## the reaction CH3CH2OH* → CH3CH2O* + H* on W(110)
harmonic transition-state theory on optB88-vdW//rev-vdW-DF2 results
remark: the same calculation in rev-vdW-DF2 missed its lab check on barriers
base-10 logarithm of the forward reaction rate constant in s⁻¹ at 200 °C: 10.4
base-10 logarithm of the forward reaction rate constant in s⁻¹ at 300 °C: 10.8
base-10 logarithm of the forward reaction rate constant in s⁻¹ at 400 °C: 11.1
log₁₀(k_−1/s⁻¹), reverse step, per site with θ = 1 for each reacting adsorbate, T = 300 °C: -2.5
log10 of the reactive uptake coefficient per gas-surface collision at T = 300 °C: 0.0

## clean Si(111)-2×2 with adatoms, reaction PH3(g) → PH2* + H* (dissociative adsorption; PH2 goes to the Si rest atom and H to the Si adatom) at an adatom and the nearest rest atom (bare Si and bare Si), 1.54 nm² cell
HSE06-D3(BJ)//r²SCAN+rVV10 results
remark: r2SCAN+rVV10 missed its lab check on barriers; the path was followed in a higher electronic state
transition-state energy relative to the separated reactants: -0.58 eV
activation energy of the reverse reaction: 1.64 eV

## Al(N,N'-dimethylacetamidinate)(CH$_{3}$) fragment on Al/Ni-terminated NiAl(110), Me-amd: N,N'-dimethylacetamidinate
RPBE//rev-vdW-DF2 results
remark: the same calculation in rev-vdW-DF2 missed its lab check
formation energy taking Al(s), CH$_{4}$(g), NH$_{3}$(g) and H$_{2}$(g) as the reference states: 4.72 eV

## surface dissociation step Ti(NH)Cl3* + * → TiNCl3* + H* on N/Ti-terminated TiN(100)
r²SCAN+rVV10//rev-vdW-DF2 results
remark: this method puts whole depositions too far uphill
reaction energy at infinite separation of the adsorbed species: 0.87 eV